Nb6MnRh (space group No. 139) was studied in DFT (r2SCAN), where its states at the Fermi level per eV per atom of its element (Nb 4d) equals 0.56, its states at the Fermi level per eV per atom of its element (Mn 3d) equals 0.61 and its states at the Fermi level per eV per atom of its element (Rh 4d) equals 0.30.

Within DFT (r2SCAN), Mn5Rh (space group No. 65) is found to have a states at the Fermi level per eV per atom of its element (Mn 3d) of 0.45 and a states at the Fermi level per eV per atom of its element (Rh 4d) of 0.25.

CaPd4Sn12 (space group No. 204) was studied in DFT (r2SCAN), where its states at the Fermi level per eV per atom of its element (Ca 3d) equals 0.27, its states at the Fermi level per eV per atom of its element (Pd 4d) equals 0.099, its states at the Fermi level per eV per atom of its element (Sn 5s) equals 0.047 and its states at the Fermi level per eV per atom of its element (Sn 5p) equals 0.50.

La2Ni3PtGa4 (space group No. 115) was studied in DFT (r2SCAN), where its states at the Fermi level per eV per atom of its element (La 5d) equals 0.81, its states at the Fermi level per eV per atom of its element (La 4f) equals 0.091, its states at the Fermi level per eV per atom of its element (Ni 3d) equals 0.54, its states at the Fermi level per eV per atom of its element (Pt 5d) equals 0.26, its states at the Fermi level per eV per atom of its element (Ga 4s) equals 0.051 and its states at the Fermi level per eV per atom of its element (Ga 4p) equals 0.58.

Zr4Ru3Zn (space group Pmmm) was studied in DFT (r2SCAN), where its states at the Fermi level per eV per atom of its element (Zr 4d) equals 0.31, its states at the Fermi level per eV per atom of its element (Ru 4d) equals 0.18 and its states at the Fermi level per eV per atom of its element (Zn 3d) equals 0.007.

Within DFT (r2SCAN), Mg3Pt7 (space group C2/m) is found to have a states at the Fermi level per eV per atom of its element (Pt 5d) of 0.71.

CaLaAuIn (space group No. 216) was studied in DFT (r2SCAN), where its states at the Fermi level per eV per atom of its element (Ca 3d) equals 0.34, its states at the Fermi level per eV per atom of its element (La 5d) equals 0.75, its states at the Fermi level per eV per atom of its element (La 4f) equals 0.12, its states at the Fermi level per eV per atom of its element (Au 5d) equals 0.14, its states at the Fermi level per eV per atom of its element (In 5s) equals 0.027 and its states at the Fermi level per eV per atom of its element (In 5p) equals 1.01.

Within DFT (r2SCAN), LaPt2Al2 (space group No. 129) is found to have a states at the Fermi level per eV per atom of its element (La 5d) of 1.04, a states at the Fermi level per eV per atom of its element (La 4f) of 0.12, a states at the Fermi level per eV per atom of its element (Pt 5d) of 0.36 and a states at the Fermi level per eV per atom of its element (Al 3p) of 0.69.

Within DFT (r2SCAN), Rb6Au4F (space group No. 128) is found to have a states at the Fermi level per eV per atom of its element (Au 5d) of 0.010 and a states at the Fermi level per eV per atom of its element (F 2p) of 0.020.

Within DFT (r2SCAN), ZrNiIn (space group No. 51) is found to have a states at the Fermi level per eV per atom of its element (Zr 4d) of 0.56, a states at the Fermi level per eV per atom of its element (Ni 3d) of 0.29, a states at the Fermi level per eV per atom of its element (In 5s) of 0.012 and a states at the Fermi level per eV per atom of its element (In 5p) of 0.14.

Within DFT (r2SCAN), Y3Co2Zn4 (space group No. 12) is found to have a states at the Fermi level per eV per atom of its element (Y 4d) of 0.62, a states at the Fermi level per eV per atom of its element (Co 3d) of 0.54 and a states at the Fermi level per eV per atom of its element (Zn 3d) of 0.009.

Hf2C (space group No. 62) was studied in DFT (r2SCAN), where its states at the Fermi level per eV per atom of its element (Hf 5d) equals 0.70 and its states at the Fermi level per eV per atom of its element (C 2p) equals 0.092.

SrMg4Pd (space group Pmma) was studied in DFT (r2SCAN), where its states at the Fermi level per eV per atom of its element (Sr 4d) equals 0.96 and its states at the Fermi level per eV per atom of its element (Pd 4d) equals 0.10.

Ba2Cu3P4 (space group Ibam) was studied in DFT (r2SCAN), where its states at the Fermi level per eV per atom of its element (Ba 5d) equals 0.12, its states at the Fermi level per eV per atom of its element (Cu 3d) equals 0.17 and its states at the Fermi level per eV per atom of its element (P 3p) equals 0.38.

Within r2SCAN+rVV10, KCd4Sb3 (space group No. 166) is found to have a states at the Fermi level per eV per atom of its element (Cd 4d) of 0.002, a states at the Fermi level per eV per atom of its element (Sb 5s) of 0.001 and a states at the Fermi level per eV per atom of its element (Sb 5p) of 0.065.

Within DFT (r2SCAN), Sc2CoAg (space group P4/mmm) is found to have a states at the Fermi level per eV per atom of its element (Sc 3d) of 0.59, a states at the Fermi level per eV per atom of its element (Co 3d) of 0.20 and a states at the Fermi level per eV per atom of its element (Ag 4d) of 0.060.

Within DFT (r2SCAN), Hf2FeCo3 (space group No. 166) is found to have a states at the Fermi level per eV per atom of its element (Hf 5d) of 0.53, a states at the Fermi level per eV per atom of its element (Fe 3d) of 0.40 and a states at the Fermi level per eV per atom of its element (Co 3d) of 0.59.

Li3Ir2Ga3 (space group No. 160) was studied in DFT (r2SCAN), where its states at the Fermi level per eV per atom of its element (Ir 5d) equals 0.48, its states at the Fermi level per eV per atom of its element (Ga 4s) equals 0.038 and its states at the Fermi level per eV per atom of its element (Ga 4p) equals 0.35.

V6Mo (space group No. 148) was studied in DFT (r2SCAN), where its states at the Fermi level per eV per atom of its element (V 3d) equals 1.28 and its states at the Fermi level per eV per atom of its element (Mo 4d) equals 0.46.

Within DFT (r2SCAN), Ca2MgPt2Ga3 (space group No. 8) is found to have a states at the Fermi level per eV per atom of its element (Ca 3d) of 0.33, a states at the Fermi level per eV per atom of its element (Pt 5d) of 0.20, a states at the Fermi level per eV per atom of its element (Ga 4s) of 0.055 and a states at the Fermi level per eV per atom of its element (Ga 4p) of 0.50.

Within DFT (r2SCAN), Y6Rh2Ga (space group No. 71) is found to have a states at the Fermi level per eV per atom of its element (Y 4d) of 0.75, a states at the Fermi level per eV per atom of its element (Rh 4d) of 0.16, a states at the Fermi level per eV per atom of its element (Ga 4s) of 0.032 and a states at the Fermi level per eV per atom of its element (Ga 4p) of 0.33.

Within DFT (r2SCAN), SrMg3Zn2 (space group No. 191) is found to have a states at the Fermi level per eV per atom of its element (Sr 4d) of 0.80 and a states at the Fermi level per eV per atom of its element (Zn 3d) of 0.004.

Sm8CrTe13Cl (space group No. 36) was studied in r2SCAN+rVV10, where its states at the Fermi level per eV per atom of its element (Sm 5d) equals 0.028, its states at the Fermi level per eV per atom of its element (Cr 3d) equals 0.009, its states at the Fermi level per eV per atom of its element (Te 5s) equals 0.001, its states at the Fermi level per eV per atom of its element (Te 5p) equals 0.065 and its states at the Fermi level per eV per atom of its element (Cl 3p) equals 0.003.

Ag3Ga7 (space group C2/m) was studied in DFT (r2SCAN), where its states at the Fermi level per eV per atom of its element (Ag 4d) equals 0.062, its states at the Fermi level per eV per atom of its element (Ga 4s) equals 0.10 and its states at the Fermi level per eV per atom of its element (Ga 4p) equals 0.28.

TlAgBiBr6 (space group P-31c) was studied in r2SCAN+rVV10, where its states at the Fermi level per eV per atom of its element (Tl 6s) equals 1.25, its states at the Fermi level per eV per atom of its element (Tl 6p) equals 0.038, its states at the Fermi level per eV per atom of its element (Ag 4d) equals 0.62, its states at the Fermi level per eV per atom of its element (Bi 6s) equals 0.081, its states at the Fermi level per eV per atom of its element (Bi 6p) equals 0.097 and its states at the Fermi level per eV per atom of its element (Br 4p) equals 0.55.

Au3GaSn (space group No. 12) was studied in DFT (r2SCAN), where its states at the Fermi level per eV per atom of its element (Au 5d) equals 0.087, its states at the Fermi level per eV per atom of its element (Ga 4s) equals 0.12, its states at the Fermi level per eV per atom of its element (Ga 4p) equals 0.33, its states at the Fermi level per eV per atom of its element (Sn 5s) equals 0.10 and its states at the Fermi level per eV per atom of its element (Sn 5p) equals 0.41.

Within DFT (r2SCAN), VCu4ZnAl2 (space group No. 123) is found to have a states at the Fermi level per eV per atom of its element (V 3d) of 0.96, a states at the Fermi level per eV per atom of its element (Cu 3d) of 0.073, a states at the Fermi level per eV per atom of its element (Zn 3d) of 0.006 and a states at the Fermi level per eV per atom of its element (Al 3p) of 0.23.

Within DFT (r2SCAN), Hf2Mn3Al (space group P63/mmc) is found to have a states at the Fermi level per eV per atom of its element (Hf 5d) of 0.81, a states at the Fermi level per eV per atom of its element (Mn 3d) of 0.50 and a states at the Fermi level per eV per atom of its element (Al 3p) of 0.21.

Zr2CuAl4 (space group No. 63) was studied in DFT (r2SCAN), where its states at the Fermi level per eV per atom of its element (Zr 4d) equals 1.06, its states at the Fermi level per eV per atom of its element (Cu 3d) equals 0.14 and its states at the Fermi level per eV per atom of its element (Al 3p) equals 0.18.

Zr2SnN (space group No. 194) was studied in DFT (r2SCAN), where its states at the Fermi level per eV per atom of its element (Zr 4d) equals 0.63, its states at the Fermi level per eV per atom of its element (Sn 5s) equals 0.037, its states at the Fermi level per eV per atom of its element (Sn 5p) equals 0.21 and its states at the Fermi level per eV per atom of its element (N 2p) equals 0.096.

Within DFT (r2SCAN), Sr3AlSi3 (space group C2/m) is found to have a states at the Fermi level per eV per atom of its element (Sr 4d) of 0.31, a states at the Fermi level per eV per atom of its element (Al 3p) of 0.14 and a states at the Fermi level per eV per atom of its element (Si 3p) of 0.12.

Sc2Sn3 (space group No. 43) was studied in DFT (r2SCAN), where its states at the Fermi level per eV per atom of its element (Sc 3d) equals 0.68, its states at the Fermi level per eV per atom of its element (Sn 5s) equals 0.043 and its states at the Fermi level per eV per atom of its element (Sn 5p) equals 0.30.